First-principles data

At the rev-vdW-DF2//r2SCAN+rVV10 level, the reaction Sn* + F* + HI(g) → SnI* + HF(g) at a top Sn atom (originally bonded to 5 O and 1 F) on fluorinated rutile SnO2(110), with 9.3 F per nm² (1.29 nm² cell) (remark: not checked against measurements; sensitive to the slab's thickness) shows a reaction energy ΔE for taking up the ligand of -0.51 eV.